Computed values

According to mBEEF, orthorhombic NbZr2C in #63 (ε_biax = +3% in the (010) plane) has a density of states within about 0.2 eV of the Fermi level of 0.907 states/eV per atom. At the r2SCAN+rVV10 level, TaV2S6 in R-3 shows a density of states within about 0.2 eV of the Fermi level of 0.464 states/eV per atom, a spin polarisation near the Fermi level of 95.37 % and a largest spin moment on one atom of 1.422 μB. At the LDA level, hexagonal TaSi in #187 shows a density of states within about 0.2 eV of the Fermi level of 0.390 states/eV per atom and a mean Fermi velocity of 6.744 10⁵ m/s. According to WC, tetragonal CaZr2Ag2 in #139 (lattice parameters set to CaZr2Pt2 values) has a density of states within about 0.2 eV of the Fermi level of 1.417 states/eV per atom. At the r2SCAN level, rhombohedral Ba2IrCu in #160 (external pressure of 0.5 GPa) shows a density of states within about 0.2 eV of the Fermi level of 0.472 states/eV per atom. According to rSCAN, TaCu2Al3 in P4mm has a density of states within about 0.2 eV of the Fermi level of 0.431 states/eV per atom. At the r2SCAN level, trigonal Ca2Cu3 in #164 shows a density of states within about 0.2 eV of the Fermi level of 0.513 states/eV per atom, a Drude plasma energy (mean over directions) of 5.038 eV, a Drude plasma energy (in the basal plane) of 5.647 eV, a Drude plasma energy (along c) of 3.514 eV, a resistivity times mean free path, ρλ (mean over directions) of 13.61 10⁻¹⁶ Ω m² and a resistivity times mean free path, ρλ (in the basal plane) of 11.30 10⁻¹⁶ Ω m². At the revTPSS level, hexagonal CoNi5 in #187 shows a density of states within about 0.2 eV of the Fermi level of 1.500 states/eV per atom, a spin polarisation near the Fermi level of -78.79 % and a largest spin moment on one atom of 1.756 μB. According to WC, orthorhombic TaWMo in #38 has a density of states within about 0.2 eV of the Fermi level of 0.471 states/eV per atom. According to WC, tetragonal Cs2ZnF5 in #123 (ε_biax = -1% in the (001) plane) (remark: doubtful: the average over energy may be far from the value at the Fermi level itself, and can even change the other way) has a density of states within about 0.2 eV of the Fermi level of 0.864 states/eV per atom. At the HSE06 level, tetragonal Ni5SiAs in #123 (-1% strain applied along the [001] axis) shows a density of states within about 0.2 eV of the Fermi level of 0.403 states/eV per atom, an energy relative to the unstrained cell of 0.372 meV/atom and a uniaxial stress, positive in tension of -1.077 GPa. According to AM05, Cu2SnTe3 in Imm2 (+2% biaxial strain in the (010) plane) has a density of states within about 0.2 eV of the Fermi level of 0.161 states/eV per atom. According to optB86b-vdW, hexagonal CoCN2 in #194 (under biaxial strain of -3% in the (0001) plane, other dimensions fixed) has a density of states within about 0.2 eV of the Fermi level of 0.337 states/eV per atom, an energy relative to the unstrained cell of 17.70 meV/atom and a mean in-plane stress, positive in tension of -11.05 GPa. According to WC, YAl2Ge2 in P-3m1 has a density of states within about 0.2 eV of the Fermi level of 0.319 states/eV per atom. According to TPSS, cubic Ta2WTi in #216 has a density of states within about 0.2 eV of the Fermi level of 1.413 states/eV per atom and a mean Fermi velocity of 4.799 10⁵ m/s. According to r2SCAN, monoclinic Hf2Pt2ZnHg in #12 (ε_biax = -0.8% in the (001) plane) has a density of states within about 0.2 eV of the Fermi level of 0.334 states/eV per atom, an energy relative to the unstrained cell of 2.061 meV/atom and a mean in-plane stress, positive in tension of -2.255 GPa. At the r2SCAN level, tetragonal Si5CGe4 in #119 ([110], [001] shear strain component = +3.6%) shows a density of states within about 0.2 eV of the Fermi level of 0.028 states/eV per atom, an energy relative to the unstrained cell of 6.309 meV/atom and a shear stress of 3.000 GPa. According to HSE06, hexagonal BaPtZn in #187 has a density of states within about 0.2 eV of the Fermi level of 0.308 states/eV per atom and a mean Fermi velocity of 6.650 10⁵ m/s. According to r2SCAN+SOC, rhombohedral Y3C in #167 (lattice parameters set to Y3O values) has a density of states within about 0.2 eV of the Fermi level of 1.270 states/eV per atom. At the LDA (VWN) level, tetragonal CaMgIn in #129 (external pressure of 2 GPa) shows a density of states within about 0.2 eV of the Fermi level of 0.448 states/eV per atom. According to vdW-DF2, Zr2O in P-3m1 has a density of states within about 0.2 eV of the Fermi level of 0.305 states/eV per atom and a mean Fermi velocity of 5.331 10⁵ m/s. At the MN15-L level, orthorhombic Ni2Se in #63 shows a density of states within about 0.2 eV of the Fermi level of 1.029 states/eV per atom. According to PBEsol, rhombohedral Co2NiIn2 in #160 has a density of states within about 0.2 eV of the Fermi level of 1.175 states/eV per atom, a spin polarisation near the Fermi level of -63.75 % and a largest spin moment on one atom of 1.509 μB. At the r2SCAN level, rhombohedral Zr2PdAl3 in #166 (-1.5% strain applied along the [1-100] axis) shows a density of states within about 0.2 eV of the Fermi level of 0.870 states/eV per atom, an energy relative to the unstrained cell of 2.688 meV/atom and a uniaxial stress, positive in tension of -3.338 GPa. According to BEEF-vdW, Hf3TiC4 in I4/mmm has a density of states within about 0.2 eV of the Fermi level of 0.140 states/eV per atom. According to PBEsol, orthorhombic FeNi4 in #71 (under biaxial strain of +3% in the (100) plane, other dimensions fixed) has a density of states within about 0.2 eV of the Fermi level of 1.224 states/eV per atom, a spin polarisation near the Fermi level of -72.66 %, a largest spin moment on one atom of 2.768 μB, an energy relative to the unstrained cell of 29.06 meV/atom and a mean in-plane stress, positive in tension of 13.60 GPa. According to LDA, FeMn3B2 in Fmm2 (-1% biaxial strain in the (001) plane) has a density of states within about 0.2 eV of the Fermi level of 0.866 states/eV per atom, an energy relative to the unstrained cell of 2.339 meV/atom and a mean in-plane stress, positive in tension of -4.592 GPa. At the HISS level, Pb2CaSbBr2Cl in P4/mmm shows a density of states within about 0.2 eV of the Fermi level of 0.078 states/eV per atom. According to PBEsol, orthorhombic Hf2CdN in #63 has a density of states within about 0.2 eV of the Fermi level of 0.434 states/eV per atom, a shear modulus (Hill average) of 85.43 GPa, a Young's modulus (Hill average) of 214.8 GPa, a Poisson's ratio (Hill average) of 0.257, a longitudinal speed of sound in a polycrystal of 4.567 km/s and a transverse speed of sound in a polycrystal of 2.611 km/s. According to r2SCAN, AgAl5 in Pmmm has a density of states within about 0.2 eV of the Fermi level of 0.356 states/eV per atom. At the HSE06 level, Hf3TaN4 in Pmm2 (+2.25% uniaxial strain along [100], other dimensions held) shows a density of states within about 0.2 eV of the Fermi level of 0.273 states/eV per atom. According to r2SCAN, Au2AgIn2Sn in P-4m2 (-2.25% biaxial strain in the (001) plane, other dimensions held) has a density of states within about 0.2 eV of the Fermi level of 0.332 states/eV per atom and a mean in-plane stress, positive in tension of -4.104 GPa.